We ran RPBE on r2SCAN geometries on an Y atom occupying an W site in amorphous W50Si20N30 (site-averaged) (remark: not checked against measurements; a learned potential made the glass; some hops end in hardly any well; only 2 sites gave a value; sites were chosen for an easy hop of the host's atom) and found that its barrier to hop into a neighbouring W vacancy is 0.93 eV.